With LDA on r2SCAN+rVV10 geometries, we obtain for a vacuum-separated ZrO2 (-111) slab containing 6 cation layers and constructed from the monoclinic structure (space group P21/c) (no surface passivation, Zn incorporated on Zr sites of the second cation layer from the top, 1 per 44 Å² cell along with 1 oxygen vacancy) (remark: not checked against measurements) a solution energy, taking up wurtzite ZnO and giving off monoclinic ZrO2 of 1.727 eV per Zn and a change in vacuum-level discontinuity on dopant incorporation (surface near the dopants minus remote surface) of -0.01 eV.